DFT results

[TASK] Bi2SSe2 [C2/m] (remark: doubtful): effective mass of electrons = 0.19 m₀
[PBEsol+D3(BJ)] C8H4N2S2 [P21/c], at 6 GPa: effective mass of electrons = 3.74 m₀